Calculated properties

When an ultrathin sheet of GeSb2Se4 is calculated with DFT-r2SCAN (remark: doubtful), the ionization potential is 5.81 eV. We ran r²SCAN+rVV10 on an ultrathin sheet of In6TeS5 (remark: doubtful) and found that its ionization potential is 6.58 eV. When an ultrathin sheet of BiSb3Se3Te3 (both in-plane lattice constants changed by +2.4%) is calculated with DFT-PBE (remark: doubtful), the ionization potential is 5.07 eV. We ran rVV10 on a sheet of Bi2In2As3Br3 (remark: doubtful) and found that its ionization potential is 5.65 eV. We ran DFT-r2SCAN on an ultrathin sheet of SnSiS2Se2 (both in-plane lattice constants changed by +1.5%) (remark: doubtful) and found that its ionization potential is 6.46 eV. When an ultrathin sheet of HfSe2 (hafnium diselenide) (+2.4% in-plane uniaxial strain perpendicular to the shortest lattice vector) is calculated with DFT-r2SCAN, the ionization potential is 5.95 eV. We ran DFT-PBEsol on an ultrathin sheet of HfSnS4 and found that its ionization potential is 6.50 eV. We ran DFT-r2SCAN on an ultrathin sheet of InCl3 (indium(III) chloride) (using the InBr3 cell parameters) and found that its ionization potential is 8.64 eV. When a sheet of Ge2SSe is calculated with DFT-PBE (remark: doubtful: it relaxed to a cell whose proportions differ from the given one's by over 8%), the ionization potential is 4.72 eV. When a sheet of GeInSbSe4 is calculated with DFT-PBEsol, the ionization potential is 5.44 eV. We ran DFT-PBE on an ultrathin sheet of SnO (stannous oxide) and found that its ionization potential is 5.39 eV. When an ultrathin sheet of GeS (germanium monosulfide) is calculated with DFT-HSE06, the ionization potential is 4.78 eV.